| Formula | Space group | Case | Theory | Result |
|---|---|---|---|---|
| tetragonal RuAl2 | No. 123 | neutral vacant ruthenium site, Ru-rich case, periodic cell with 24 atoms | SevenNet-0 (machine-learned potential) | formation energy E_f 1.56 eV |
| trigonal Co3V2Si4 | No. 164 | neutral vacant cobalt site (next to 8 Si), 36-atom supercell | PBEsol | N(E) within ~0.4 eV of E_F 0.526 states/eV per atom |